Simulation summary

hexagonal perovskite Ba5Nb4O15, point defect P_O (site 3 of 3), 1 of 15 replaced; DFT-LDA (remark: doubtful); net spin magnetization integrated over the cell: 0.125 μ_B; maximum site-projected spin moment: 0.084 μ_B
hexagonal WO3 (No. 191), point defect Si_O (site 1 of 2), Si doping level: 11.1%; TM; net spin magnetization integrated over the cell: 0.073 μ_B; maximum site-projected spin moment: 0.052 μ_B
Ba1 Mn1 P2 S8 (No. 147), point defect As_P, 1 of 6 replaced; DFT (r2SCAN); net spin magnetization integrated over the cell: 9 μ_B; maximum site-projected spin moment: 3.133 μ_B
scandium iridium nickel boride ScIr2NiB (No. 123), point defect Ni_Sc^×, 30-site supercell; DFT (r2SCAN); net spin magnetization integrated over the cell: 2.522 μ_B; maximum site-projected spin moment: 1.439 μ_B
Ba2 H3 I1 (No. 164), point defect V_I^×, 24-site supercell; WC; net spin magnetization integrated over the cell: 1 μ_B; maximum site-projected spin moment: 0.011 μ_B
CdZn3O4 (Pmn21), Ag substituting for Cd, 1 in 4; TASK; net spin magnetization integrated over the cell: 1 μ_B; maximum site-projected spin moment: 0.267 μ_B
corundum-type In2O3, point defect Au_In, Au doping level: 6.25%; DFT (r2SCAN); net spin magnetization integrated over the cell: 2 μ_B; maximum site-projected spin moment: 0.886 μ_B
1T-VSe2, point defect Sn_Se, 1 of 18 replaced; HSE06+D3(BJ) (remark: doubtful); net spin magnetization integrated over the cell: 4.851 μ_B; maximum site-projected spin moment: 1.696 μ_B
chalcopyrite MgSiP2, point defect Ge_P, 1 of 20 replaced; DFT-LDA; net spin magnetization integrated over the cell: 0.987 μ_B; maximum site-projected spin moment: 0.238 μ_B
zinc titanium oxide Zn2TiO4 (No. 74), point defect Li_Zn (4-fold site), 1 of 8 replaced; DFT (r2SCAN) (remark: doubtful); net spin magnetization integrated over the cell: 0.942 μ_B
B2 Ga2 O7 Sr1 (No. 63), point defect Ga_i^×, 48-site supercell; PBEsol+D3(BJ); net spin magnetization integrated over the cell: 1 μ_B; maximum site-projected spin moment: 0.450 μ_B
Al3 As1 B1 P3 (No. 25), point defect Si_P (next to 2 Al and 2 B), 1 of 12 replaced; DFT (r2SCAN); net spin magnetization integrated over the cell: 1 μ_B; maximum site-projected spin moment: 0.189 μ_B
O3 Si1 Zn1 (No. 62), point defect In_Si, In doping level: 25%; DFT (r2SCAN); net spin magnetization integrated over the cell: 0.902 μ_B; maximum site-projected spin moment: 0.223 μ_B
MoO2Cl2, N substituting for O (site 2 of 2) in a sheet, 25% N; HLE16 (remark: doubtful); net spin magnetization integrated over the cell: 1 μ_B; maximum site-projected spin moment: 0.862 μ_B
zinc blende GaN (No. 216), point defect Cr_Ga, 1 of 27 replaced; EV93; net spin magnetization integrated over the cell: 2.931 μ_B; maximum site-projected spin moment: 2.652 μ_B
magnesium zinc oxide MgZnO2 (No. 26), point defect P_O (next to 3 Mg and 1 Zn), 1 of 16 replaced; DFT (r2SCAN); net spin magnetization integrated over the cell: 1 μ_B; maximum site-projected spin moment: 0.409 μ_B